* Mg2ZnN2 in P63/mmc: HSE06 theoretical band gap 1.48 eV